{"compound": "a-TiO2 (4.1 OH/nm²)", "system": "H2 adsorbed on a full inhibitor layer of butanethiol (bound by BuSH + OH* → C4H9S* + H2O; 2.7 per nm²), slab cell with a surface area of 1.46 nm²", "method": "r2SCAN+rVV10", "remark": "one patch of a glass that a learned potential made", "d_min(H_molecule–Ti_surface) [Å]": 3.47, "net molecular charge in the adsorbed state (Bader partitioning) [e]": -0.01}